{"compound": "CoAl (cobalt aluminide)", "space_group": "Pm-3m", "system": "shear plane (110), shear direction [001], constant isotropic confining pressure 8 GPa, all other stresses relaxed, stress and strain zeroed after pressurization", "method": "RPBE", "true shear stress τ at γ = 1.4% [GPa]": 2.16, "true shear stress τ at γ = 3.5% [GPa]": 5.36, "true shear stress τ at γ = 7% [GPa]": 10.3, "true shear stress τ at γ = 10.5% [GPa]": 14.7, "true shear stress τ at γ = 14% [GPa]": 18.3, "true shear stress τ at γ = 17.5% [GPa]": 20.9}